Computed values

SOGGA gives tantalum incorporated on the tungsten sublattice (Ta_W) (next to 2 Mo, 1 Nb and 5 W) in NbW4Mo intermetallic [C2/m, #12] (substituted fraction x = 1/24) (remark: doubtful: it includes the strain energy of another functional's geometry) an energy of substitution of -0.23 eV.

HSE06 predicts that lutetium incorporated on the scandium sublattice (Lu_Sc) in Sc2Pt5Ge (scandium platinum germanide) [Pbam, #55] (substituted fraction x = 1/8) (remark: doubtful: the cells may differ in a second way, such as a distortion that only some of them made, so their differences needn't come from the stated change) has a density of states N(E) averaged over approximately E_F ± 0.4 eV of 0.410 states/eV per atom.